{"compound": "zinc blende GaAs", "system": "Be-Ga pair (Be_Ga–Ga_As), charge -1, atom: As with 1 Be at 2.21 Å and 3 Ga at 2.46 to 2.47 Å, 2.2 Å from the defect", "method": "HSE06 ΔSCF on r2SCAN geometries", "remark": "such values missed their lab check; one k-point can split like atoms by about 0.3 eV", "As 3d binding energy shift with respect to the pristine bulk [eV]": -0.28}